{"formula": "surface-hydroxylated m-HfO2(-111) (2.3 OH_t and 2.3 OH_br per nm²)", "case": "O atom (bonded to C, and to Hf of the surface) of intact adsorbed HCOOH, at a coverage of 0.76/nm²", "xc": "r²SCAN+rVV10", "remark": "at best metastable, as a reacted form is lower", "bond distance R(O–C) [angstrom]": 1.23, "oxygen–hafnium bond distance to the surface [angstrom]": 2.24, "height relative to the topmost heavy atom of the surface before adsorption [angstrom]": 0.4}
{"formula": "(101) surface of α-cristobalite SiO2 with a single-silanol density of 4.9 nm⁻²", "case": "O atom (in C4H12NO3Si; bonded to C and O) of the adsorbed product of the step O-SiMe2(NMe2)* + O3 → O-SiMe2(NMeCH2-OOOH)* (earlier: SiMe2(NMe2)2 binds at O-H and loses NMe2 as HNMe2), at a coverage of 0.61/nm²", "xc": "r²SCAN+rVV10", "remark": "the product may have lower forms", "bond distance R(O–C) [angstrom]": 1.41, "bonded O–O distance [angstrom]": 1.47, "height relative to the topmost heavy atom of the surface before adsorption [angstrom]": 2.7}
{"formula": "amorphous Si3N4 with NH2 and NH surface densities of 4.3 and 4.3 nm⁻², respectively", "case": "O atom (in CO2; bonded to C, and to Si of the surface) of reacted CO2 (turned into CH2NO2 (with NH2 from the slab, on Si)), at a coverage of 0.86/nm²", "xc": "r²SCAN+rVV10", "remark": "one small patch, and a learned potential made the glass; the surface is metastable, as it has a lower form; other products may be lower", "bond distance R(O–C) [angstrom]": 1.35, "oxygen–silicon bond distance to the surface [angstrom]": 1.68, "height relative to the topmost heavy atom of the surface before adsorption [angstrom]": -0.9}
{"formula": "clean Mo(110)", "case": "O atom (bonded to C, and to 2 Mo of the surface; one of 2 alike) of intact adsorbed Mo(CO)6, at a coverage of 0.89/nm²", "xc": "r²SCAN+rVV10", "remark": "partly dissociated, with a bond stretched by over 18%", "bond distance R(O–C) [angstrom]": 1.36, "shortest O(adsorbate)–Mo(surface) bond length [angstrom]": 2.12, "maximum O–Mo bond distance to the substrate [angstrom]": 2.35, "height relative to the topmost heavy atom of the surface before adsorption [angstrom]": 1.8}
{"formula": "amorphous Al2O3 with 7.2 OH per nm²", "case": "O atom (bonded to C and Ti, and to Al of the surface) of intact adsorbed Ti(OMe)4, coverage 0.90 per nm²", "xc": "r²SCAN+rVV10", "remark": "one small patch, and a learned potential made the glass; the surface is metastable, as it has a lower form", "bond distance R(O–C) [angstrom]": 1.44, "bond distance R(O–Ti) [angstrom]": 1.95, "oxygen–aluminum bond distance to the surface [angstrom]": 1.88, "height relative to the topmost heavy atom of the surface before adsorption [angstrom]": -0.1}
{"formula": "4H-SiC", "case": "interstitial O atom adjacent to an interstitial F atom, 4H host, defect with charge +1 and Cs point-group symmetry", "xc": "PBEsol at r²SCAN's lattice", "length of the defect's O-C bond [angstrom]": 1.392, "length of the defect's F-C bond [angstrom]": 1.445}
{"formula": "H/Si(111) (1 ML, one H on each top Si)", "case": "O atom (in C5H9O2; bonded to C, and to Si of the surface; accepting an H bond from O) of reacted acetylacetone (enol) (turned into C5H9O2 (with H from the slab, on Si)), at a coverage of 0.87/nm²", "xc": "r²SCAN+rVV10", "remark": "other products may be lower", "bond distance R(O–C) [angstrom]": 1.46, "oxygen–silicon bond distance to the surface [angstrom]": 1.67, "d(H···A) of the H-bond accepted from O [angstrom]": 1.82, "height relative to the topmost heavy atom of the surface before adsorption [angstrom]": 1.7}